Simulation summary

When the reaction Ru(EtCp)(dmpd)* → Ru(EtCp)* + dmpd* on Ru(0001) (dmpd: 2,4-dimethylpentadienyl) is calculated with harmonic transition-state theory on optB88-vdW//rev-vdW-DF2 (remark: the same calculation in rev-vdW-DF2 missed its lab check on barriers; an adsorbed state has a lower form, perhaps behind a barrier; only an estimate, as no saddle converged), the log10 of the forward rate constant in s⁻¹ (200 °C) is 4.6, the log10 of the forward rate constant in s⁻¹ (300 °C) is 6.0 and the log10 of the forward rate constant in s⁻¹ (400 °C) is 7.0.
We ran harmonic transition-state theory on RPBE//rev-vdW-DF2 on the reaction H2* + F* → HF* + H* on Mo(111) (remark: only an estimate, as no saddle converged) and found that its log10 of the forward rate constant in s⁻¹ (200 °C, per site at unit coverages) is 5.7, its log10 of the forward rate constant in s⁻¹ (300 °C, per site at unit coverages) is 7.0, its log10 of the forward rate constant in s⁻¹ (400 °C, per site at unit coverages) is 7.9 and its log10 of the backward rate constant in s⁻¹ (300 °C, per site at unit coverages) is 12.8.